Computed values

compound	space group	case	method	remark	result
Ba8V7O22	C2/m	(001) surface, ending in Ba over O	r2SCAN+U	The ionisation energy lies outside the usual range, so it may be wrong	outer atoms move out from slab middle (Ba) -0.15 Å
monoclinic silver diphosphide	P21/c	(1 0 -1) face, P termination above P and Ag	r2SCAN	-	outer atoms move out from slab middle (P) 0.13 Å
tetragonal Tm2Au2In	P4/mbm	(2 0 1) face, Au termination above Tm	r2SCAN	-	outer atoms move out from slab middle (Au) -0.21 Å
rhombohedral Ga2Hf5N3	R-3m	(01-12) face, Ga termination above Hf, Hf, N and HfN	r2SCAN	-	outer atoms move out from slab middle (Ga) -0.32 Å
cubic gadolinium sesquioxide	Ia-3	(1 1 1) face, 3 O termination above 3 O and 3 O	r2SCAN	-	outer atoms move out from slab middle (O) -0.10 Å
MgZn2-type DyOs2	-	(10-11) face, a half layer of Os termination above DyOs	r2SCAN	-	outer atoms move out from slab middle (Os) -0.34 Å
monoclinic Ca3MnFe2O8	P21	(1 0 0) face, a half layer of O termination above O	r2SCAN+U	-	outer atoms move out from slab middle (O) -0.33 Å
tetragonal SrRh2P2	I4/mmm	(1 0 1) face, P termination above Rh	r2SCAN	-	outer atoms move out from slab middle (P) 0.02 Å
UTe4Br5	P-1	(001) surface, ending in Br over Te	r2SCAN+rVV10	-	outer atoms move out from slab middle (Br) 0.04 Å
triclinic SrGe2O5	P-1	(1 0 0) face, O termination above Sr	r2SCAN	-	outer atoms move out from slab middle (O) -0.24 Å
zinc orthosilicate-I	-	(11-20) face, a half layer of O termination above 2 O and Zn2Si	r2SCAN	-	outer atoms move out from slab middle (O) -0.06 Å
rhombohedral PdGeF6	R-3	(10-11) face, a half layer of Pd termination above F	r2SCAN	-	outer atoms move out from slab middle (Pd) -1.30 Å
orthorhombic TiP2S6	Fdd2	(1 0 0) face, a half layer of S termination above S, P, 2 S, Ti, a half layer of S and S	r2SCAN	-	outer atoms move out from slab middle (S) -0.17 Å
B2 SmCd	-	(1 1 0) face, SmCd termination above SmCd	r2SCAN	-	outer atoms move out from slab middle (Cd) -0.12 Å; outer atoms move out from slab middle (Sm) 0.01 Å
BaNb8O14	Pbam	(010) surface, ending in O over half a plane of O and 2 Nb	r2SCAN	-	outer atoms move out from slab middle (O) -0.31 Å
orthorhombic BaNiZrS3	Cmcm	(1 3 0) face, Ni termination above Ba	r2SCAN	-	outer atoms move out from slab middle (Ni) -0.62 Å